We ran r2SCAN + Kubo-Greenwood on PBEsol geometries on randomly distributed Os_Al substitutional defects in tetragonal intermetallic Os2Al3 in I4/mmm (6.0 per 100 lattice sites, i.e. 10% of the Al sublattice, ferromagnetic initialization, static lattice, directionally averaged, two-current model) (remark: not checked against measurements; over 15% unsure, as the sampled cells differ; spin mixing could raise it; some moments ended antiparallel, which may not be the lowest order; this functional tends to overestimate metals' moments) and found that its residual resistivity ρ0 is 232 uOhm cm and its ratio of residual resistivity ρ0 to defect content is 39 μΩ cm per % of sites.

We ran LDA + Kubo-Greenwood on PBEsol geometries on randomly distributed Rh_Si substitutional defects in orthorhombic rhodium silicide RhSi in Pnma (concentration 12% on the silicon sublattice, 6.0 per 100 sites overall, frozen ions, orientationally averaged) (remark: not checked against measurements; the host has few or slow carriers, so it may be off severalfold; many defects may have changed form on relaxing; a cell changed shape, which a film might not allow) and found that its residual resistivity ρ0 is 241 uOhm cm and its ratio of residual resistivity ρ0 to defect content is 40 μΩ cm per % of sites.

We ran r2SCAN + Kubo-Greenwood on PBEsol geometries on randomly distributed N interstitials in orthorhombic nickel silicide NiSi in Pnma (12.0 defects per 100 lattice sites, static lattice, directionally averaged) (remark: not checked against measurements; a cell changed shape, which a film might not allow) and found that its residual resistivity ρ0 is 200 uOhm cm and its ratio of residual resistivity ρ0 to defect content is 17 μΩ cm per % of sites.

We ran LDA + Kubo-Greenwood on PBEsol geometries on randomly distributed O_N substitutional defects in cubic titanium nitride TiN in Fm-3m (concentration 12% on the nitrogen sublattice, 5.8 per 100 sites overall, frozen ions, orientationally averaged) (remark: not checked against measurements) and found that its residual resistivity ρ0 is 23.0 uOhm cm and its ratio of residual resistivity ρ0 to defect content is 4.0 μΩ cm per % of sites.

When randomly distributed Si_Hf substitutional defects in cubic hafnium nitride HfN in Fm-3m (concentration 24% on the hafnium sublattice, 12.0 per 100 sites overall, frozen ions, orientationally averaged) is calculated with r2SCAN + Kubo-Greenwood on PBEsol geometries (remark: not checked against measurements; the lattice partly rebuilt itself on relaxing; not fully relaxed), the residual resistivity ρ0 is 180 uOhm cm and the ratio of residual resistivity ρ0 to defect content is 15 μΩ cm per % of sites.

We ran PBEsol + Kubo-Greenwood on atomic site-swapping disorder in tetragonal intermetallic Al3Ta in I4/mmm (Al3Ti-type structure, Bragg-Williams order parameter 0.00, 1 for perfect order and 0 for a random alloy, static atoms, direction-averaged) (remark: not checked against measurements; a cell changed shape, which a film might not allow) and found that its residual resistivity ρ0 is 123 uOhm cm.

When atomic site-swapping disorder in cubic ruthenium silicide RuSi in Pm-3m (chemical long-range order 0.91 on a scale from 0 for random to 1 for ordered, stationary atoms, mean over directions) is calculated with LDA + Kubo-Greenwood on PBEsol geometries (remark: not checked against measurements), the residual resistivity ρ0 is 107 uOhm cm.

We ran PBEsol + Kubo-Greenwood on randomly located aluminum vacancy defects (V_Al) in tetragonal intermetallic Ru2Al3 in I4/mmm (concentration 10% on the aluminum sublattice, 6.0 per 100 sites overall, frozen ions, orientationally averaged) (remark: not checked against measurements) and found that its residual resistivity ρ0 is 92.6 uOhm cm and its ratio of residual resistivity ρ0 to defect content is 15 μΩ cm per % of sites.

When randomly located cobalt vacancy defects (V_Co) in cubic cobalt silicide CoSi2 in Fm-3m (concentration 36% on the cobalt sublattice, 12.1 per 100 sites overall, frozen ions, orientationally averaged) is calculated with PBEsol + Kubo-Greenwood (remark: not checked against measurements), the residual resistivity ρ0 is 98.3 uOhm cm and the ratio of residual resistivity ρ0 to defect content is 8.1 μΩ cm per % of sites.

When randomly placed interstitial H atoms in TiSi2 in Fddd (6.2 per 100 lattice sites, atoms at rest, averaged over directions) is calculated with r2SCAN + Kubo-Greenwood on PBEsol geometries (remark: not checked against measurements; the extrapolation to zero broadening is over 20% unsure), the residual resistivity ρ0 is 8.2 uOhm cm and the ratio of residual resistivity ρ0 to defect content is 1.3 μΩ cm per % of sites.

We ran LDA + Kubo-Greenwood on PBEsol geometries on randomly distributed B_C substitutional defects in cubic tantalum carbide TaC in Fm-3m (concentration 6% on the carbon sublattice, 2.9 per 100 sites overall, frozen ions, orientationally averaged) (remark: not checked against measurements; the extrapolation to zero broadening is over 20% unsure) and found that its residual resistivity ρ0 is 2.1 uOhm cm and its ratio of residual resistivity ρ0 to defect content is 0.73 μΩ cm per % of sites.

When Ru80B20 with an amorphous structure (static configuration from a melt quench) is calculated with r2SCAN + Kubo-Greenwood on PBEsol geometries (remark: this method missed its lab check on glasses; a learned potential made the glass), the residual resistivity is 103 uOhm cm.